* ScInSe2O6F2 [Pm]: r²SCAN+D3(BJ)-ATM mean electronic relative permittivity 3.157, long-wavelength refractive index (mean over directions) 1.777